First-principles data

r2SCAN predicts that AlBaPt (space group Pnma, No. 62) has a worst-axis ρ0λ of 32.8 ×10⁻¹⁶ Ω m².